Simulation summary

tetragonal Pt6InAs (space group P4/mmm, #123) was studied in r2SCAN, where its interband ε2 at 0.5 eV equals 34, its interband ε2 at 0.75 eV equals 29, its interband ε2 at 1 eV equals 25, its interband ε2 at 1.25 eV equals 31, its interband ε2 at 1.5 eV equals 49 and its interband ε2 at 2 eV equals 32.
Within r2SCAN, tetragonal HfTiAl6 (space group P4/mmm, #123) is found to have an interband ε2 at 0.5 eV of 51, an interband ε2 at 0.75 eV of 41, an interband ε2 at 1 eV of 22, an interband ε2 at 1.25 eV of 15, an interband ε2 at 1.5 eV of 12 and an interband ε2 at 2 eV of 13.
orthorhombic Ag3Au2Ga (space group Pmm2, #25) was studied in r2SCAN, where its interband ε2 at 0.5 eV equals 88, its interband ε2 at 0.75 eV equals 66, its interband ε2 at 1 eV equals 49, its interband ε2 at 1.25 eV equals 28, its interband ε2 at 1.5 eV equals 17 and its interband ε2 at 2 eV equals 9.9.
Within r2SCAN, Fe7Ir (space group P4/mmm) is found to have an interband ε2 at 3 eV of 16 and an interband ε2 at 5 eV of 6.5.
orthorhombic Y3Os8B6 (space group Fmmm, #69) was studied in r2SCAN, where its interband ε2 at 3 eV equals 13 and its interband ε2 at 5 eV equals 9.0.
monoclinic Pt3RhTe8 (space group C2/m, #12) was studied in r2SCAN+rVV10, where its interband ε2 at 3 eV equals 12 and its interband ε2 at 5 eV equals 6.2.
trigonal Ca4Ag3Au2 (space group P-3m1, #164) was studied in r2SCAN, where its interband ε2 at 3 eV equals 3.9 and its interband ε2 at 5 eV equals 4.0.
Within r2SCAN, Sr2Pt4Sn3Si (space group P-4m2) is found to have an interband ε2 at 3 eV of 6.0 and an interband ε2 at 5 eV of 6.4.
Within r2SCAN, monoclinic PdCuGe (space group C2/m, #12) is found to have an interband ε2 at 0.5 eV of 63, an interband ε2 at 0.75 eV of 46, an interband ε2 at 1 eV of 45, an interband ε2 at 1.25 eV of 39, an interband ε2 at 1.5 eV of 28 and an interband ε2 at 2 eV of 20.
tetragonal NbV2Mo (space group P4/mmm, #123) was studied in r2SCAN, where its interband ε2 at 3 eV equals 22 and its interband ε2 at 5 eV equals 15.
Within r2SCAN, tetragonal Y4Cu3O4S4 (space group I-42m, #121) is found to have an interband ε2 at 3 eV of 0.24 and an interband ε2 at 5 eV of 5.2.
hexagonal V4AlSiC2 (space group P-6m2, #187) was studied in r2SCAN, where its interband ε2 at 3 eV equals 13 and its interband ε2 at 5 eV equals 15.
Within r2SCAN, Ba3Mg2Au4In2 (space group P-3m1) is found to have an interband ε2 at 3 eV of 3.0 and an interband ε2 at 5 eV of 5.7.
Within r2SCAN, HfTi2Ta (space group P4/mmm) is found to have an interband ε2 at 0.5 eV of 61, an interband ε2 at 0.75 eV of 48, an interband ε2 at 1 eV of 56, an interband ε2 at 1.25 eV of 36, an interband ε2 at 1.5 eV of 24 and an interband ε2 at 2 eV of 12.
antiperovskite Sr3SnO was studied in r2SCAN+rVV10, where its interband ε2 at 0.5 eV equals 7.9, its interband ε2 at 0.75 eV equals 6.6, its interband ε2 at 1 eV equals 7.0, its interband ε2 at 1.25 eV equals 7.3, its interband ε2 at 1.5 eV equals 7.5 and its interband ε2 at 2 eV equals 8.0.
Within r2SCAN, trigonal V4Pt2CN (space group P-3m1, #164) is found to have an interband ε2 at 3 eV of 15 and an interband ε2 at 5 eV of 11.